Computed values

compound	case	method	remark	log10 of an upper bound on the rate constant in s⁻¹ at 300 °C, in 100 Pa of N2
gas-phase reaction Ru(CH2CHCH2)2(cod) → RuH(CH2CHCH2)(cod) + CH2CCH2	cod: 1,5-cyclooctadiene	transition-state theory on ωB97M-V with Lindemann falloff	this method missed its lab check on main-group rates; the saddle lies below the separated products; a bond opens before this saddle, over an unknown barrier	0.1
gas-phase reaction Zn(C2H5)(acac) → Zn(acac) + C2H5	acac: acetylacetonate	a collision-limit estimate on ωB97M(2)//PBE0-D3(BJ) with Lindemann falloff	not checked against measurements	-6.8
gas-phase reaction Al(C2H5)2(hfac) → Al(C2H5)(hfac) + C2H5	hfac: hexafluoroacetylacetonate	a collision-limit estimate on ωB97M(2)//PBE0-D3(BJ) with Lindemann falloff	not checked against measurements	-2.0
the gas-phase reaction cyclo[C(CCH2)CHCHCHCH] → cyclo[C(CCH)CHCHCHCH] + H	-	a collision-limit estimate on CCSD(T)//PBE0-D3(BJ) with Lindemann falloff	not checked against measurements	-14.3
gas-phase reaction CH3CH(CH3)CH2CH(CH3)CH3 → CH3CH(CH3)CH2CHCH3 + CH3	-	a collision-limit estimate on CCSD(T)//PBE0-D3(BJ) with Lindemann falloff	not checked against measurements	-13.1
gas-phase reaction CH3CH(CH3)OH → CH3CHOH + CH3	-	a collision-limit estimate on ωB97M-V//PBE0-D3(BJ) with Lindemann falloff	not checked against measurements	-13.8
the gas-phase reaction CH3N(CH3)CCH → CH3NCCH + CH3	-	a collision-limit estimate on CCSD(T)//PBE0-D3(BJ) with Lindemann falloff	not checked against measurements	-6.5
gas-phase reaction Pt(CH2CHCH2)2 → Pt(CH2CHCH2) + CH2CHCH2	-	a collision-limit estimate on ωB97M-V//PBE0-D3(BJ) with Lindemann falloff	not checked against measurements	-14.9
gas-phase reaction Al(N(CH3)2)2(dmap) → Al(CH3NCH2CH(CH3)O)(N(CH3)2)2 + CH3	dmap: 1-dimethylamino-2-propoxide	a collision-limit estimate on PBE0-D3(BJ) with Lindemann falloff	not checked against measurements	-7.1
the gas-phase reaction Nb(CH3O)5 → Nb(CH3O)4 + CH3O	-	a collision-limit estimate on ωB97M(2)//PBE0-D3(BJ) with Lindemann falloff	not checked against measurements	-15.7
gas-phase reaction chd → cyclo[CH2CHCHCHCHCH] + H	chd: 1,3-cyclohexadiene	a collision-limit estimate on PBE0-D3(BJ) with Lindemann falloff	not checked against measurements	-10.2
gas-phase reaction TaI4 → TaI3 + I	-	a collision-limit estimate on r2SCAN-D4//PBE0-D3(BJ) with Lindemann falloff	not checked against measurements	-11.2
gas-phase reaction CH2CO → CH2 + CO	-	a collision-limit estimate on r2SCAN-D4//PBE0-D3(BJ) with Lindemann falloff	not checked against measurements; the products need a change of spin	-17.9
gas-phase reaction SiI3N(CH3)2 → SiI2N(CH3)2 + I	-	a collision-limit estimate on PBE0-D3(BJ) with Lindemann falloff	not checked against measurements	-7.9
gas-phase reaction cyclo[C(CO)CHCHCHCH] → cyclo[CCHCHCHCH] + CO	-	a collision-limit estimate on ωB97M-V//PBE0-D3(BJ) with Lindemann falloff	not checked against measurements; spin-contaminated	-11.1
gas-phase reaction SiF3I → SiF3 + I	-	a collision-limit estimate on ωB97M(2)//PBE0-D3(BJ) with Lindemann falloff	not checked against measurements	-14.7